hexagonal TiIrGe (P-6m2, no. 187), -0.75% uniaxial deformation along [0001] by rVV10 => D(E) averaged from about 0.2 eV below to about 0.2 eV above EF 0.658 states/eV per atom, Fermi-surface average of vF 4.304 10⁵ m/s